Computed values

cubic Cu4AgGd (space group F-43m, No. 216), Mn at the Cu position, on 1 of 16 sublattice sites / DFT-HSE06 / density of states N(E) averaged over approximately EF ± 0.4 eV 0.362 states/eV per atom / spin polarisation near the Fermi level -7.13 % / total magnetic moment per cell 33.86 Bohr magnetons / largest local magnetic moment (spin contribution) 7.152 Bohr magnetons
rhombohedral InCuTe2 (space group R3m, No. 160), neutral antisite Te on the In sublattice, 28-atom supercell / DFT (LDA) / density of states N(E) averaged over approximately EF ± 0.4 eV 0.276 states/eV per atom
hexagonal Ru6CaP4 (space group P-6m2, No. 187) / DFT-PBEsol / density of states N(E) averaged over approximately EF ± 0.4 eV 0.580 states/eV per atom
orthorhombic Cu2BaSi (space group Pmmn, No. 59) / DFT-r2SCAN / density of states N(E) averaged over approximately EF ± 0.4 eV 0.376 states/eV per atom
rhombohedral Zn2SrBa (space group R3m, No. 160), neutral Zn vacancy defect (site 2 of 2), 28-atom supercell / r2SCAN+SOC / density of states N(E) averaged over approximately EF ± 0.4 eV 0.930 states/eV per atom
rhombohedral Al2Zn13 (space group R-3m, No. 166), neutral H interstitial defect, 30-atom supercell / DFT-r2SCAN / density of states N(E) averaged over approximately EF ± 0.4 eV 0.249 states/eV per atom
cubic Ag3Pt (space group Pm-3m, No. 221) / r2SCAN+D3(BJ) (remark: doubtful) / density of states N(E) averaged over approximately EF ± 0.4 eV 0.255 states/eV per atom
Mg9Si5 (space group P63/m), Mn substituting for Mg (4-fold site), 1 in 18 / DFT-HSE06 / density of states N(E) averaged over approximately EF ± 0.4 eV 0.056 states/eV per atom / spin polarisation near the Fermi level -15.45 % / total magnetic moment per cell 4.979 Bohr magnetons / largest local magnetic moment (spin contribution) 4.373 Bohr magnetons
Hf3Ni2Si4 (space group C2/m), Ge substituting for Si (3-fold site), 1 in 12 / DFT-r2SCAN / density of states N(E) averaged over approximately EF ± 0.4 eV 0.355 states/eV per atom
Au2Sn2Sb (space group Cmc21), Pb substituting for Sn (next to 3 Au and 1 Sb), 1 in 12 / DFT-r2SCAN / density of states N(E) averaged over approximately EF ± 0.4 eV 0.381 states/eV per atom
Au4In3Sn3Sb2 (space group Cm) / mBEEF / density of states N(E) averaged over approximately EF ± 0.4 eV 0.379 states/eV per atom
hexagonal NiZr5Sb3 (space group P6_3/mcm, No. 193), Sc at the Zr position (8-fold site), on 1 of 20 sublattice sites / DFT-PBEsol / density of states N(E) averaged over approximately EF ± 0.4 eV 0.670 states/eV per atom
orthorhombic CoRu5MoW (space group Amm2, No. 38) / BEEF-vdW / density of states N(E) averaged over approximately EF ± 0.4 eV 0.935 states/eV per atom
cubic In2Mg6N (space group Fm-3m, No. 225), neutral antisite In on the N sublattice, 72-atom supercell / HISS / density of states N(E) averaged over approximately EF ± 0.4 eV 0.333 states/eV per atom
Cu3Au-type Cu3Pd / BEEF-vdW / density of states N(E) averaged over approximately EF ± 0.4 eV 0.355 states/eV per atom
Ta3TiV2C6 (space group P3m1), Ge substituting for C (site 2 of 6), 1 in 24 / DFT-PBEsol / density of states N(E) averaged over approximately EF ± 0.4 eV 0.389 states/eV per atom
hexagonal Ga3Nb3Ti7Sb3 (space group P-62m, No. 189), neutral Ti vacancy defect (8-fold site), 32-atom supercell / MS0 / density of states N(E) averaged over approximately EF ± 0.4 eV 0.812 states/eV per atom
hexagonal AlSc2N (space group P6_3/mmc, No. 194), In at the Al position, on 1 of 8 sublattice sites / DFT (LDA) / density of states N(E) averaged over approximately EF ± 0.4 eV 0.587 states/eV per atom
Y3Ir2AgIn3 (space group P31m) / DFT-PBEsol / density of states N(E) averaged over approximately EF ± 0.4 eV 0.600 states/eV per atom
MgLa2Au3Ga4 (space group P-4m2), neutral C interstitial, 30-atom cell / HSEsol / density of states N(E) averaged over approximately EF ± 0.4 eV 0.349 states/eV per atom
orthorhombic Sn4CoSc (space group Fmmm, No. 69), Fe at the Co position, on 1 of 4 sublattice sites / optB88-vdW / density of states N(E) averaged over approximately EF ± 0.4 eV 0.596 states/eV per atom / spin polarisation near the Fermi level -4.00 % / total magnetic moment per cell 0.636 Bohr magnetons / largest local magnetic moment (spin contribution) 1.091 Bohr magnetons
hP16-WB3, neutral B vacancy defect, 48-atom supercell / DFT-PBEsol / density of states N(E) averaged over approximately EF ± 0.4 eV 0.137 states/eV per atom
tetragonal Bi2SnInNi2 (space group P4_2/mcm, No. 132) / DFT-HSE06 / density of states N(E) averaged over approximately EF ± 0.4 eV 0.378 states/eV per atom / alloy formation enthalpy from the P42/mcm parent compounds Ni2InSn3 and Ni2InBi3 23.52 meV per atom
monoclinic Pt3Fe8Mn (space group P2/m, No. 10), Ag at the Pt position (next to 11 Fe and 1 Mn), on 1 of 6 sublattice sites / DFT-r2SCAN (remark: not the ground state) / density of states N(E) averaged over approximately EF ± 0.4 eV 0.619 states/eV per atom / spin polarisation near the Fermi level -55.20 % / total magnetic moment per cell 56.58 Bohr magnetons / largest local magnetic moment (spin contribution) 3.845 Bohr magnetons